{"formula": "reaction Ru(CH3)(Cp)* → Ru(CH3)* + (Cp)* on Ru(0001)", "xc": "RPBE//rev-vdW-DF2", "remark": "this method puts whole depositions too far uphill", "reaction energy relative to isolated adsorbed species, without coadsorbate interactions [eV]": -0.60}